DFT results

formula, case, method, remark, position of the band's lowest-lying mode in the harmonic approximation [1/cm], harmonic frequency ω of the band's highest-frequency mode [1/cm]
H-passivated Si(111) surface with one H bonded to each top-layer Si, "band of the umbrella of CH3 bonded to Si (3 modes per cell) at the reacting site after the step Si-H* + SiMe3(NMe2) → Si-SiMe3* + HNMe2, 1.2 nm² surface cell", r2SCAN+rVV10, the product may have lower forms, 1254, 1267
amorphous SiO2 with 4.1 OH per nm², "band of the rock of CH3 bonded to C (mixed with the rock of CH3 bonded to N; the highest in wavenumber of 3 such; 3 modes per cell) at the reacting site before the step O-H* + O-Hf(NEtMe)3* → (O)2Hf(NEtMe)2* + HNEtMe (earlier: Hf(NEtMe)4 binds at O-H and loses NEtMe as HNEtMe), 1.5 nm² cell", r2SCAN+rVV10, "such values missed their lab check in r2SCAN+rVV10; one small patch, and a learned potential made the glass", 1071, 1083